Simulation summary

Task: estimate the r2SCAN result for the (110) surface of FeF2 (C2/m) (3.7 Å film) (remark: not the ground state).
Answer: electron affinity 4.75 eV